Computed values

Compound & Space group & System & Method & Remark & Result \\
\hline
α-cristobalite SiO2(101) with 4.9 single silanols per nm², then modified (added HCl: 0.6 per nm²) & - & recoil ejection of SiCl from the surface, kick along the outward normal to the group SiCl as a whole, which has 3 Si-O bonds to the surface and whose Si lies 3.51 Å below the highest atom, 1.63 nm² cell at 0 K & HSE06 on r2SCAN geometries & not checked against measurements & frozen-atom removal energy (to take neutral SiCl far away with every atom frozen) 15.67 eV \\
a free-standing (110) film of 6 cation layers cut from rutile (P42/mnm) TiO2 & - & 2×1 cell, bare, doped with 2 Dy for Ti and 1 O vacancy per 38 Å² cell, dopants in the outermost cation layer & one-shot HSE06 on r2SCAN+rVV10 orbitals and geometries & not checked against measurements; includes a lasting rearrangement of the host; the k-mesh can miss a band edge; 4f levels left out & ionisation energy (face near the dopants) 7.76 eV; ionisation energy (far face) 8.27 eV \\
diffusion of the interstitial N along the coincidence interface of Si-terminated NiSi2(111) with Ta-terminated WC-type TaN(0001) & - & matched at 7:12 surface cells, rotated by 10.9°, TaN strained by -1% and -1% & DFT-PBEsol & the same calculation in r2SCAN missed its lab check; an idealized interface & segregation energy from the same defect in bulk NiSi2 (negative if bound) -2.31 eV \\
C & Fd-3m & Al on C's site at the intrinsic stacking fault on (111), charge 0, with its carrier, as in a heavily doped crystal & r2SCAN (VASP) & not checked against measurements & segregation energy (on the site nearest the fault plane, negative if bound) -0.682 eV \\
monoclinic zirconium(IV) oxide & - & gallium-aluminum pair (Ga_Zr–Al_Zr), charge -1, spin 1/2, about C1 symmetry, nucleus: O with 1 Al at 1.95 Å and 2 Zr at 2.04 to 2.05 Å, 2.38 Å from the atom with the most spin & DD-PBE0 on HSE06 geometries & this charge is never the stable one & isotropic ¹⁷O hyperfine coupling a -24.6 MHz; axial ¹⁷O hyperfine coupling b (A∥ = a + 2b) -19.7 MHz; quadrupole coupling eQVzz/h of ¹⁷O -1.17 MHz; net spin on the atom (in its Voronoi cell) 0.115 electrons \\
decomposition of surface-bound MoOCl4 to surface-bound MoOCl3 and Cl on Si-terminated Mo3Si(110) bearing an Cl precoverage of 7.4 per nm² & - & 1.35 nm² cell & RPBE//rev-vdW-DF2 & the layer rearranges into a higher form than its reference, and a lower one may exist; any barrier to entering the layer is left out; only an estimate, as no saddle converged & energy of the transition state relative to the gas-phase reactant 3.23 eV \\
beta-gallium sesquioxide & - & chromium substitutional on gallium (Cr_Ga), octahedral Ga site, charge +1, 2 unpaired electrons, no free-carrier scattering, 1e20 defects/cm³, averaged over directions & r2SCAN + T-matrix and Boltzmann transport & this method missed its lab check on dopants that give free carriers; the defect's scattering is probably a little low; leaves out scattering by the defect's spin or reorientation; the change in the bonds probably reaches beyond the atoms calculated & lattice thermal conductivity at 300 K (with only the defect's force-constant change) 16.8 W/(m K) \\
AlAs (aluminium arsenide) & F-43m & aluminum recoil atom, bonded to 4 As, 144-atom cell at 0 K, kicked along [-1 -0.72 0.65], 11° from pointing at a bonded neighbour, on a line that passes 0.5 Å from the As atom 2.4 Å ahead, one trajectory after a recoil of 22.6 eV & RPBE on r2SCAN geometries & not checked against measurements & energy stored in the relaxed damage 7.11 eV \\
dissociation of adsorbed SiCl4 into adsorbed SiCl3 and Cl on Br-covered, Si-terminated tetragonal WSi2(112) (6.4 Br nm⁻²) & - & 1.24 nm² cell & rev-vdW-DF2 & this method missed its lab check on clean surfaces' barriers; the layer has a lower arrangement that the search missed; the surface itself rearranges; counts from the reactant's rearranged layer; the top may be too high, as its layer is in a higher form than the reactant's; the clean surface's value is doubtful; it binds differently on the clean surface & energy of the transition state less that on the clean surface, both relative to the gas 1.51 eV \\
wurtzite aluminium nitride & P63mc & cobalt substitutional on aluminum (Co_Al), charge 0, spin 2, about Cs symmetry, nucleus: Al with 4 N at 1.89 to 1.90 Å, 3.11 Å from the atom with the most spin, mean of 2 alike & DD-PBE0 on HSE06 geometries & the isotropic part lacks core polarization & isotropic ²⁷Al hyperfine coupling a 3.69 MHz; axial ²⁷Al hyperfine coupling b (A∥ = a + 2b) 0.77 MHz \\
α-germanium & - & hydrogen-indium pair (H_i–In_Ge), in its lowest form at each charge & DFT-HSE06 & - & lowest principal value of the elastic dipole (positive if it expands the crystal) (charge 0) 8.3 eV; middle principal value of the elastic dipole (positive if it expands the crystal) (charge 0) 9.2 eV; highest principal value of the elastic dipole (positive if it expands the crystal) (charge 0) 10.5 eV \\
diamond cubic Si & Fd-3m & Au on Si's site next to Ga on Si's site, net spin 1 μB at charge +1 and 2 μB at charge 0 & DD-r2SCAN & the spin is unsure & transition level above valence band (+1/0) 0.18 eV; transition level below conduction band (+1/0) 0.97 eV \\
amorphous Ga-Zn-O with Ga:Zn = 1:1 & - & Ga atom (neighbours O at 1.81, 1.83 and 1.88 Å; H at 1.60 Å; nearest metal Zn at 2.89 Å; 1.53 Å from the defect) at an O vacancy holding two H (charge +2; as one H on metal and a hydroxyl; the missing O was bonded to 2 Ga and 1 Zn; nearest metals Ga at 1.5 Å, Zn at 2.4 Å, Ga at 2.5 Å, Zn at 3.1 Å and Zn at 3.3 Å) & DFT-r2SCAN & not checked against measurements; a learned potential made the glass; without the cell's charged background, about 0.2 eV higher per unit of positive charge; with the core hole its sign may differ & initial-state Ga 1s binding-energy shift (relative to its element's mean in the defect-free film) 0.50 eV; initial-state Ga 1s binding-energy shift (relative to the same atom without the defect) 0.97 eV \\
HCOOH* → HCOO* + H* on Ir(111) precovered with 7.8 Cl/nm² & - & 1.03 nm² cell & optB88-vdW//rev-vdW-DF2 & the same calculation in rev-vdW-DF2 missed its lab check on clean surfaces' barriers; the search may have missed a lower arrangement of the layer; it binds differently on the clean surface & energy of the transition state less that on the clean surface, both relative to the gas 1.11 eV \\
Al-Ta co-doped m-Hf0.5Zr0.5O2 (P21/c), 6.25 cat% Al and 6.25 cat% Ta & - & clamped to the polar phase's (001) plane at +2% biaxial strain, in its own lowest orientation, one quasi-random Hf14Zr14Al2Ta2O64 cell & HSE06 on r2SCAN+rVV10 geometries & not checked against measurements & theoretical band gap (counting any defect levels) 5.2 eV \\
γ-InSe in space group R3m with Cl on 6.25% of its Se sites, N(Cl) = 1.1×10²¹ cm⁻³ & - & bulk layered crystal, periodic array of neutral dopants, site beside 3 In (in its layer's upper half, along z), at the undoped r2SCAN+rVV10 lattice, no spin-orbit coupling & r2SCAN on r2SCAN+rVV10 geometries & not checked against measurements; the band is ill-defined at some k-points & band velocity relative to the undoped band's (corrected for the array's band folding, at the Fermi surface) 0.95; spectral weight kept by the unfolded band (at the Fermi surface) 84 %; share of the band on Cl (at the Fermi surface) 2.8 %; share of the band on the replaced atom before doping (at the Fermi surface) 2.0 % \\
CH3CHCH2* → CH3CHCH* + H* on η2-CuAl(001) (Al/Cu-terminated, axis convention b < c < a) & - & - & harmonic transition-state theory on rev-vdW-DF2 & this method missed its lab check on barriers & log10 of the forward rate constant in s⁻¹ (200 °C) 1.5; log10 of the forward rate constant in s⁻¹ (300 °C) 3.6; log10 of the forward rate constant in s⁻¹ (400 °C) 5.1; log10 of the backward rate constant in s⁻¹ (300 °C, per site at unit coverages) 8.1; log10 of the reaction probability per collision from the gas (300 °C) -3.2 \\
fluorinated anatase TiO2 (001) with terminal F at 4.7 atoms per nm² & - & etch step *TiF + HF(g) → *TiF-F + H (on 1 O) (HF splitting its H-F bond), 1.28 nm² cell & rev-vdW-DF2//r2SCAN+rVV10 & not checked against measurements; a higher saddle may lie on the way; the saddle covers only a later part of the step; the saddle covers only part of the step & reverse barrier 0.68 eV \\
surface reaction (CH3)3CNH2_ads → CH3C(CH2)(CH3)NH2_ads + H_ads on Ru(0001) with 5.9 × 10¹⁴ cm⁻² of preadsorbed CH3 & - & 1.02 nm² cell & harmonic transition-state theory on r2SCAN+rVV10//rev-vdW-DF2 & the same calculation in rev-vdW-DF2 missed its lab check on clean surfaces' barriers; may be too fast, as any rise to the separated fragments isn't counted & log10 of the forward rate constant in s⁻¹ (200 °C) 6.5; log10 of the forward rate constant in s⁻¹ (300 °C) 7.6; log10 of the forward rate constant in s⁻¹ (400 °C) 8.3 \\
normal Si–N bond at the polar-face nitrided SiO2/4H-SiC interfaces & - & 1.6 Å into the amorphous SiO2 from interface 1, the Si face, (0001), of 4H-SiC against nitrided SiO2, total charge 0, reaction: Si-N + HF → Si-F + H-N & HISS & one path at one site in one model; may include a change elsewhere in the stack; not checked against measurements & forward barrier 1.32 eV; reverse barrier 1.48 eV; reaction energy (final less initial state) -0.16 eV \\
adsorbed Ag 4-mer on O-modified W(110) (2×1 adlayer, θ = 1/2, threefold-coordinated sites) & - & lowest form found, unreacted with the surface & DFT-PBEsol & the same calculation in r2SCAN+rVV10 missed its lab check; a larger cell may hold a lower, longer shape & binding energy per atom against isolated adatoms (positive if bound) 0.03 eV; energy to detach one atom as an isolated adatom -0.39 eV; energy per atom relative to the bulk metal 0.60 eV; binding energy per atom against free atoms (positive if bound) 2.49 eV; energy to split into adsorbed clusters of 2 and 2 atoms -0.35 eV \\
monoclinic hafnium(IV) oxide & P21/c & carbon-barium pair (C_O–Ba_Hf), charge +1, spin 1/2, on the O site with 3 Hf at a mean 2.08 Å, about C1 symmetry, nucleus: Hf with 7 O at 2.01 to 2.25 Å, 3.15 Å from the atom with the most spin & PBEsol on HSE06 geometries & this charge is never the stable one & net spin on the atom (in its Voronoi cell) 0.017 electrons \\
a Se vacancy near the interface of h-BN on monolayer WSe2 & - & 1.6 Å into the monolayer WSe2 from interface 2, at a site bonded to 3 W & HSE06+D3(BJ) & one site in one model; one charge is only metastable; includes a wider rearrangement of the stack; not converged with the cell's size; this method missed its lab check; includes rebonding & mass-weighted displacement ΔQ between the charge states (-1/-2) 28.5 amu^½ Å \\
pristine Cu(111) & - & surface Cu atom (bonded to 9 Cu, and to C of the adsorbate; 0.1 Å above the adsorbate-free surface's top heavy atom; one of 3 alike) beside the adsorbed product of the step Pt(MeCp)Me3 → Pt(MeCp)Me2* + Me*, coverage 1.14 per nm² & RPBE ΔSCF on r2SCAN+rVV10 geometries & its lab check passed, but had no case like this; the product may have lower forms & core-level Cu 2p3/2 binding energy (from the Fermi level, calibrated to one measured line) 932.65 eV; core-level Cu 2p3/2 binding-energy shift (relative to the substrate's own line) -0.16 eV \\
R3m-phase InGaZnO4 doped on the Zn site at B/(B + Zn) = 11.1 at.% (1.4×10²¹ B atoms/cm³) & - & crystal with Ga and Zn in separate layers, periodic array of neutral dopants, at the undoped r2SCAN lattice, site symmetry m, no spin-orbit coupling & LAK on r2SCAN geometries & not checked against measurements; another form is close in energy, and other methods may prefer it & dopant scattering potential for electrons (rms matrix element times cell volume, between states 0.73 Å⁻¹ apart and 1.51 eV from the band edge) 13 eV Å³ \\
an O vacancy with 2 La in place of 2 Hf beside it near the interface of amorphous HfO2 on amorphous SiO2 & - & 2.7 Å into the amorphous HfO2 from interface 1 & DFT-r2SCAN & one site in one model; the glass itself may hold the carrier; includes a wider rearrangement of the stack; involves a charge at which the stack's own anions bond to each other; the same calculation in HSE06 missed its lab check & transition level above valence band of amorphous HfO2 (+2/0) 0.49 eV \\
β-trisilicon tetranitride & - & osmium substitutional on silicon (Os_Si), charge +1, spin 1/2, about Cs symmetry, nucleus: Si with 4 N at 1.71 to 1.73 Å, 3.02 Å from the atom with the most spin, mean of 2 alike & DFT-HSE06 & the isotropic part lacks core polarization & principal ²⁹Si hyperfine value (smallest in size) 3.24 MHz; principal ²⁹Si hyperfine value (middle in size) 4.72 MHz; principal ²⁹Si hyperfine value (largest in size) 5.34 MHz \\
MoOCl4 adsorbed on B-precovered Mo(321) with 16.2 B atoms per nm² & - & 1.11 nm² cell & rev-vdW-DF2 & this method missed its lab check on clean surfaces; it may split as it lands; the search may have missed a lower arrangement of the layer & adsorption energy (negative if bound) -3.86 eV; change in adsorption energy from the clean surface (positive if weaker) 3.01 eV \\
rocksalt magnesium monoxide & - & scandium-fluorine pair (Sc_Mg–F_O), charge +1, spin 1/2, about C2v symmetry, nucleus: O with 5 Mg at 2.04 to 2.12 Å and 1 Sc at 2.16 Å, 2.16 Å from the atom with the most spin & DFT-HSE06 & - & principal ¹⁷O hyperfine value (smallest in size) 5.67 MHz; principal ¹⁷O hyperfine value (middle in size) 5.93 MHz; principal ¹⁷O hyperfine value (largest in size) -7.80 MHz; core-polarization part of the isotropic ¹⁷O hyperfine coupling 2.28 MHz \\
interstitial H in amorphous In-Sn-Zn oxide (In:Sn:Zn = 3:1:2) & - & 145-atom sample no. 5, Fermi level at the conduction band minimum, against ½H2 & DFT-r2SCAN & a learned potential made the glass; not checked against measurements & formation energy at the most stable site (charge +1) -1.64 eV; formation energy at the most stable site (charge -1, counting only the hydride at -1) 1.26 eV \\
In dangling bond with two As and one O back bonds near the interface between Al2O3 and In-terminated InAs(001) & - & 0.5 Å into the InAs from interface 2, the lower cation-terminated (001) face of InAs against Al2O3 & DFT-HSE06 & one site in one model; shallow levels aren't counted; a nearby site is lower; a lower state of another sort isn't counted & stable charge across the gap of InAs 1 e \\
amorphous Al2O3 with 7.2 OH groups/nm² & - & surface O atom (bonded to 2 Al; 2.7 Å below the adsorbate-free surface's top heavy atom) beside reacted OH (turned into H2O (with H from the slab, on Al)), coverage 0.90 per nm² & HSE06 ΔSCF on r2SCAN+rVV10 geometries & its lab check passed, but had no case like this; one small patch, and a learned potential made the glass; the surface is metastable, as it has a lower form; other products may be lower; less sure, as electrons probably drifted into a level that the hole pulls down; about the mean of a spin-split line & core-level O 1s binding energy (from the vacuum level of the adsorbate-free surface, calibrated to one measured line) 535.83 eV; core-level O 1s binding-energy shift (relative to the substrate's own line) -0.16 eV \\